Ca2MnPt3Ge4 (calcium manganese platinum germanide) (space group P-4m2) by r2SCAN -> mean Bader charge (Ca) 1.45 e, mean Bader charge (Mn) 0.64 e, mean Bader charge (Pt) -1.26 e, mean Bader charge (Ge) 0.06 e
Sr2Ga3Ge4 (strontium gallium germanide) (space group Cmce) by r2SCAN -> mean Bader charge (Sr) 1.34 e, mean Bader charge (Ga) 0.07 e, mean Bader charge (Ge) -0.72 e
intermetallic La2MgAg3In4 (space group P-4m2) by r2SCAN -> mean Bader charge (La) 1.52 e, mean Bader charge (Mg) 1.42 e, mean Bader charge (Ag) -0.84 e, mean Bader charge (In) -0.49 e
LiBiUS4 (space group Imma) by r²SCAN+rVV10 -> mean Bader charge (Li) 0.91 e, mean Bader charge (Bi) 1.38 e, mean Bader charge (U) 2.13 e, mean Bader charge (S) -1.10 e
Sb2S6O21 (space group P-1) by r²SCAN+rVV10 -> mean Bader charge (Sb) 2.26 e, mean Bader charge (S) 4.00 e, mean Bader charge (O) -1.36 e
MoIrP (space group Pnma) by r2SCAN -> mean Bader charge (Mo) 0.89 e, mean Bader charge (Ir) -0.62 e, mean Bader charge (P) -0.27 e
intermetallic MgIr3Al2 (space group Cmmm) by r2SCAN -> mean Bader charge (Mg) 1.63 e, mean Bader charge (Ir) -2.04 e, mean Bader charge (Al) 2.24 e
Mg3Pt2Ge2 (magnesium platinum germanide) (space group Pbcm) by r2SCAN -> mean Bader charge (Mg) 1.62 e, mean Bader charge (Pt) -1.89 e, mean Bader charge (Ge) -0.53 e
intermetallic NiIr5Ga4 (space group P4/mmm) by r2SCAN -> mean Bader charge (Ni) 0.40 e, mean Bader charge (Ir) -0.79 e, mean Bader charge (Ga) 0.89 e
Li2Mg2IrAuIn2 (space group P-4m2) by r2SCAN -> mean Bader charge (Li) 0.85 e, mean Bader charge (Mg) 1.54 e, mean Bader charge (Ir) -2.58 e, mean Bader charge (Au) -2.02 e, mean Bader charge (In) -0.09 e
AcAuSbH (space group P3m1) by r2SCAN -> mean Bader charge (Ac) 1.88 e, mean Bader charge (Au) -0.81 e, mean Bader charge (Sb) -0.65 e, mean Bader charge (H) -0.41 e
Sr2LaAu (space group Amm2) by r2SCAN -> mean Bader charge (Sr) 0.67 e, mean Bader charge (La) 0.65 e, mean Bader charge (Au) -1.99 e
NaAgTeSe3 (space group P21/m) by r²SCAN+rVV10 -> mean Bader charge (Na) 0.85 e, mean Bader charge (Ag) 0.31 e, mean Bader charge (Te) 0.92 e, mean Bader charge (Se) -0.69 e
Zr4CN (space group I41md) by r2SCAN -> mean Bader charge (Zr) 1.11 e, mean Bader charge (C) -2.41 e, mean Bader charge (N) -2.01 e
BaBe2(BO3)2 (space group Fddd) by r2SCAN -> mean Bader charge (Ba) 1.68 e, mean Bader charge (Be) 1.76 e, mean Bader charge (B) 2.42 e, mean Bader charge (O) -1.67 e
intermetallic Ti2Cd (space group I4/mmm) by r2SCAN -> mean Bader charge (Cd) -0.73 e
Sc3TeSe2 (space group Immm) by r2SCAN -> mean Bader charge (Sc) 1.55 e, mean Bader charge (Te) -1.43 e, mean Bader charge (Se) -1.60 e
MgAu8In2 (space group Immm) by r2SCAN -> mean Bader charge (Mg) 1.65 e, mean Bader charge (Au) -0.42 e, mean Bader charge (In) 0.86 e
Y2CoIr3Ge4 (yttrium cobalt iridium germanide) (space group P-4m2) by r2SCAN -> mean Bader charge (Y) 1.82 e, mean Bader charge (Co) -0.10 e, mean Bader charge (Ir) -1.41 e, mean Bader charge (Ge) 0.17 e
intermetallic Hf5Ru6Sn (space group Immm) by r2SCAN -> mean Bader charge (Hf) 1.62 e, mean Bader charge (Ru) -1.40 e, mean Bader charge (Sn) 0.26 e
RbIn2CrF6 (space group Pnnm) by r²SCAN+U -> mean Bader charge (Rb) 0.88 e, mean Bader charge (In) 0.89 e, mean Bader charge (Cr) 2.06 e, mean Bader charge (F) -0.79 e
Y2Ru3Ge (yttrium ruthenium germanide) (space group R-3m) by r2SCAN -> mean Bader charge (Y) 1.57 e, mean Bader charge (Ru) -0.88 e, mean Bader charge (Ge) -0.50 e
intermetallic MoPt3 (space group I4/mmm) by r2SCAN -> mean Bader charge (Mo) 1.25 e, mean Bader charge (Pt) -0.42 e
C32H20N4 (space group P-1) by r²SCAN+rVV10 -> mean Bader charge (C) 0.12 e, mean Bader charge (H) 0.07 e, mean Bader charge (N) -1.32 e
Gd3Mg2Sb3O14 (space group R-3m) by r2SCAN -> mean Bader charge (Gd) 2.21 e, mean Bader charge (Mg) 1.77 e, mean Bader charge (Sb) 3.10 e, mean Bader charge (O) -1.39 e
Na2LiMnF6 (sodium lithium manganese fluoride) (space group P21/c) by r²SCAN+U -> mean Bader charge (Na) 0.91 e, mean Bader charge (Li) 0.92 e, mean Bader charge (Mn) 2.03 e, mean Bader charge (F) -0.80 e
intermetallic Ce2AcPt4 (space group Immm) by r2SCAN -> mean Bader charge (Ce) 1.55 e, mean Bader charge (Ac) 1.82 e, mean Bader charge (Pt) -1.23 e
TlMgSbTe3 (space group P21/m) by r²SCAN+rVV10 -> mean Bader charge (Tl) 0.48 e, mean Bader charge (Mg) 1.59 e, mean Bader charge (Sb) 0.64 e, mean Bader charge (Te) -0.90 e
intermetallic Hf4Fe2In3Sn2 (space group P2/m) by r2SCAN -> mean Bader charge (Hf) 1.28 e, mean Bader charge (Fe) -1.18 e, mean Bader charge (In) -0.47 e, mean Bader charge (Sn) -0.68 e
Li10ZnP4S16 (space group P1) by r2SCAN -> mean Bader charge (Li) 0.89 e, mean Bader charge (Zn) 0.97 e, mean Bader charge (P) 1.62 e, mean Bader charge (S) -1.02 e
CrSb(PO4)2 (space group P21/m) by r²SCAN+U -> mean Bader charge (Cr) 1.98 e, mean Bader charge (Sb) 2.14 e, mean Bader charge (P) 3.87 e, mean Bader charge (O) -1.48 e
RbScO2 (rubidium scandium oxide) (space group P63/mmc) by r2SCAN -> mean Bader charge (Rb) 0.80 e, mean Bader charge (Sc) 2.07 e, mean Bader charge (O) -1.44 e